First-principles data

When the reaction HfCp(NMe2)3 → Hf(C5H5)(NMe2)2* + NMe2* (HfCp(NMe2)3 = (cyclopentadienyl)tris(dimethylamido)hafnium) at a full inhibitor layer of ethanethiol (bound by EtSH → C2H5S* + ½ H2; 6.3 per nm²), less one molecule per cell, on clean Ru(0001) (1.57 nm² surface unit cell, gas-phase pressure of 10 Pa) is calculated with transition-state theory on rev-vdW-DF2//r²SCAN+rVV10 (remark: not checked against measurements; from a constrained structure, not a true saddle; the final products' energy is unknown; with estimated vibrations), the log10 of the net rate per site in s⁻¹, ignoring competing reactions (150 °C) is -55.7, the log10 of the net rate per site in s⁻¹, ignoring competing reactions (250 °C) is -46.4 and the log10 of the net rate per site in s⁻¹, ignoring competing reactions (350 °C) is -40.1.
When an O atom (bonded to 1 In, 1 Ga and 2 Zn; 3.48 Å from the defect) at an O vacancy (charge 0; the missing O was bonded to 1 In and 3 Ga; nearest metals Ga at 1.8 Å, Ga at 2.3 Å, Ga at 2.3 Å, In at 2.4 Å and Ga at 3.6 Å) in amorphous InGaZnO₄ is calculated with HSE06 on r²SCAN geometries (remark: such values missed their lab check; a learned potential made the glass; it may ionize in a larger cell), the quadrupole coupling C_Q of ¹⁷O is 3.80 MHz.